First-principles data

Formula	Space group	Theory	Result
GeSbSe	C2/m	r²SCAN+rVV10	exfoliation energy 23.0 meV/Å²; exfoliation energy 112 meV/atom; layer ionisation energy 4.75 eV
TaMoTe4	Pmn21	r²SCAN+rVV10	exfoliation energy 24.8 meV/Å²; exfoliation energy 95 meV/atom; exfoliation energy without relaxing the layer 29.8 meV/Å²; layer states at Fermi level 0.28 per eV per atom; layer work function 5.00 eV
KBr2F8	C2/m	r²SCAN+rVV10	exfoliation energy 12.6 meV/Å²; exfoliation energy 38 meV/atom; exfoliation energy from a better stacking 13.6 meV/Å²; layer ionisation energy 7.74 eV
C8H6CdCl2N4	Cmcm	r²SCAN+rVV10	exfoliation energy 29.1 meV/Å²; exfoliation energy 60 meV/atom; layer ionisation energy 5.63 eV; layer electron affinity 4.59 eV
AlGeS	R-3m	r²SCAN+rVV10	exfoliation energy 15.3 meV/Å²; exfoliation energy 31 meV/atom; layer ionisation energy 4.09 eV; layer electron affinity 3.38 eV
Sr3Bi2Te2S4	R-3m	r²SCAN+rVV10	exfoliation energy 18.0 meV/Å²; exfoliation energy 26 meV/atom; layer ionisation energy 5.91 eV
MnCl2	R-3m	r²SCAN+U+rVV10	exfoliation energy 12.4 meV/Å²; exfoliation energy 49 meV/atom; layer ionisation energy 7.32 eV; layer electron affinity 3.39 eV
Ni2CrTe3	P21/m	r²SCAN+rVV10	exfoliation energy 24.9 meV/Å²; exfoliation energy 83 meV/atom; layer states at Fermi level 0.45 per eV per atom; layer work function 4.78 eV; layer net moment 1.17 μB per formula unit
HfP2O6F2	P-3m1	r²SCAN+rVV10	exfoliation energy 17.4 meV/Å²; exfoliation energy 41 meV/atom; layer ionisation energy 8.30 eV; layer electron affinity 2.72 eV
KS2F9	P-1	r²SCAN+rVV10	exfoliation energy 12.0 meV/Å²; exfoliation energy 19 meV/atom; exfoliation energy without relaxing the layer 14.6 meV/Å²; layer ionisation energy 7.94 eV
BaRhGe	P4/nmm	r²SCAN+rVV10	exfoliation energy 39.7 meV/Å²; exfoliation energy 116 meV/atom; layer states at Fermi level 0.72 per eV per atom; layer work function 2.72 eV; layer net moment 0.51 μB per formula unit
CrTiTe4	C2/m	r²SCAN+rVV10	exfoliation energy 21.8 meV/Å²; exfoliation energy 90 meV/atom; layer states at Fermi level 0.30 per eV per atom; layer work function 5.28 eV; layer net moment 2.67 μB per formula unit
HfSnF6	P2/c	r²SCAN+rVV10	exfoliation energy 23.3 meV/Å²; exfoliation energy 60 meV/atom; exfoliation energy without relaxing the layer 38.9 meV/Å²
ZrGeTeSe3	Cmc21	r²SCAN+rVV10	exfoliation energy 20.3 meV/Å²; exfoliation energy 67 meV/atom; layer ionisation energy 5.34 eV
MnPdTe2	R3m	r²SCAN+rVV10	exfoliation energy 26.6 meV/Å²; exfoliation energy 98 meV/atom; layer states at Fermi level 0.53 per eV per atom; layer step in vacuum level 0.15 eV; layer net moment 3.82 μB per formula unit
SbP5	Cm	r²SCAN+rVV10	exfoliation energy 16.9 meV/Å²; exfoliation energy 71 meV/atom; exfoliation energy from a better stacking 20.2 meV/Å²; layer step in vacuum level 0.35 eV
Cd(H2PO4)2·2H2O	P21/c	r²SCAN+rVV10	exfoliation energy 34.1 meV/Å²; exfoliation energy 75 meV/atom; exfoliation energy without relaxing the layer 61.8 meV/Å²; layer ionisation energy 7.28 eV
BaCuSi	P4/nmm	r²SCAN+rVV10	exfoliation energy 32.4 meV/Å²; exfoliation energy 94 meV/atom; layer states at Fermi level 0.84 per eV per atom; layer work function 2.53 eV; layer thickness between outermost nuclei 5.29 Å
Bi2O2(C4O4)	C2/m	r²SCAN+rVV10	exfoliation energy 30.5 meV/Å²; exfoliation energy 86 meV/atom; layer ionisation energy 5.17 eV
SrGe2I6	C2/m	r²SCAN+rVV10	exfoliation energy 11.2 meV/Å²; exfoliation energy 63 meV/atom; exfoliation energy from a better stacking 11.7 meV/Å²
C24H16Cd2N18	P-1	r²SCAN+rVV10	exfoliation energy 15.2 meV/Å²; exfoliation energy 17 meV/atom; layer ionisation energy 4.90 eV; layer electron affinity 3.10 eV
ScPSe2S2	P-1	r²SCAN+rVV10	exfoliation energy 14.9 meV/Å²; exfoliation energy 52 meV/atom; layer ionisation energy 6.41 eV; layer electron affinity 4.50 eV
C9H6EuN3O7	P-1	r²SCAN+rVV10	exfoliation energy 41.4 meV/Å²; exfoliation energy 43 meV/atom; layer ionisation energy 5.47 eV; layer electron affinity 5.25 eV
ZrPtBi	I4/mmm	r²SCAN+rVV10	exfoliation energy 25.2 meV/Å²; exfoliation energy 52 meV/atom; exfoliation energy without relaxing the layer 31.6 meV/Å²; exfoliation energy from a better stacking 34.7 meV/Å²; layer states at Fermi level 0.50 per eV per atom